orthorhombic HfSe$_3$ (Cmcm, orthorhombic) by r²SCAN+rVV10 (remark: elastically unstable) → elastic constant C$_{11}$ 104 GPa, elastic constant C$_{12}$ 7.1 GPa, elastic constant C$_{13}$ 18.1 GPa, elastic constant C$_{22}$ 47.9 GPa, elastic constant C$_{23}$ 14.9 GPa, elastic constant C$_{33}$ 139 GPa
La2CoCuGe4 (Amm2) by r²SCAN (remark: metallic, and in good metals electrons carry most of the heat) → Pugh ratio (K/G) 1.78, longitudinal speed of sound 4.67 km s⁻¹, v$_t$ 2.65 km s⁻¹, Debye velocity 2.94 km s⁻¹, θ$_{Debye}$ 324 K, κ$_{min}$ 0.76 W/m-K
tetragonal Zn$_3$Zr$_2$Hf (P4/mmm, tetragonal) by r²SCAN (remark: metallic, and in good metals electrons carry most of the heat) → Pugh ratio (K/G) 2.21, longitudinal speed of sound 4.72 km s⁻¹, v$_t$ 2.51 km s⁻¹, Debye velocity 2.81 km s⁻¹, θ$_{Debye}$ 318 K, κ$_{min}$ 0.79 W/m-K
monoclinic Zn$_2$LiCsH$_6$ (C2/c, monoclinic) by r²SCAN → electron band mass 0.50 m_e
hexagonal AlRhTi (P6$_3$/mmc, hexagonal) by r²SCAN → logarithmic volume derivative of the magnetic moment 2.37, K 168 GPa
orthorhombic RhLaSi (Pnma, orthorhombic) by r²SCAN → ρλ product along the least favorable axis 77.8 ×10⁻¹⁶ Ω m²
pyrite-type GeN$_2$ by r²SCAN → germanium 4s occupation number per atom 0.9, occupied Ge 4s band centre relative to the VBM -9.95 eV, germanium 4p occupation number per atom 1.3, occupied Ge 4p band centre relative to the VBM -5.84 eV, nitrogen 2p occupation number per atom 3.7, occupied N 2p band centre relative to the VBM -5.20 eV
NaTl3Tc2O8 (C2/m) by HSE06 → theoretical band gap 1.20 eV